According to r2SCAN meta-GGA, Hg₃S₂Se (Immm) (on the lattice of Cd3S2Se) has a lowest zone-center optical phonon frequency (negative if imaginary) of 15.97 cm⁻¹.